First-principles data

- B₇N₄P₃ (Imm2): DFT (PBEsol) shear modulus (VRH average) 227.8 GPa, E_Hill 525.0 GPa, polycrystalline Poisson's ratio ν (Hill average) 0.152, calculated Vickers hardness (empirical relation) 34.40 GPa
- Ni₂Cu₇ (P6̄2m): PET-OMat-S (machine-learned potential) shear modulus (VRH average) 40.49 GPa, E_Hill 111.7 GPa, C11 249.6 GPa, C12 125.8 GPa, C13 92.94 GPa, C33 267.0 GPa
- AlVO₃ (C2/m): SevenNet-0 (machine-learned potential) shear modulus (VRH average) 30.16 GPa, E_Hill 85.23 GPa, highest zone-center phonon frequency of the computed cell 675.3 cm⁻¹, polycrystalline Poisson's ratio ν (Hill average) 0.413, polycrystalline longitudinal sound velocity 6.991 km s⁻¹, polycrystalline shear wave velocity 2.691 km s⁻¹
- ordered Mg₁.₅Zn₀.₅GeO₄ (R3̄m): rigid-ion Morse (force field) shear modulus (VRH average) 86.42 GPa, E_Hill 222.3 GPa, highest zone-center phonon frequency of the computed cell 880.8 cm⁻¹, ΔE_mix vs. Fd3̄m Mg₂GeO₄ and Fd3̄m Zn₂GeO₄ 0.852 meV/atom, polycrystalline Poisson's ratio ν (Hill average) 0.286, polycrystalline longitudinal sound velocity 7.796 km s⁻¹